Calculations on YPd5Se (yttrium palladium selenide) (space group P4/mmm) (fixed YPd5Te cell) with GGA-PBEsol yield a density of states N(E) averaged over approximately EF ± 0.2 eV of 0.485 states/eV per atom.